DFT results

Au$_2$SiO$_3$ (Cmcm) by r2SCAN => lattice thermal conductivity along the a axis at 300 K from the Boltzmann transport equation with r2SCAN 2.02 W/m-K, κ$_{lat}$,b (300 K, BTE, r2SCAN) 1.76 W/m-K, κ$_L$ along c at 300 K (r2SCAN-BTE) 4.84 W/m-K, κ-weighted median phonon MFP (r2SCAN, BTE, 300 K) 3.9 nm, isotope-pure κ$_{ph}$ at T = 300 K, averaged over directions (BTE, r2SCAN) 2.88 W/m-K, r2SCAN BTE 4ph share of heat-carrying phonon scattering at T = 300 K 22.4 %